DFT results

At the HSE06+D3 level, BiAsS₃ in R3c shows a calculated band gap of 1.0 eV.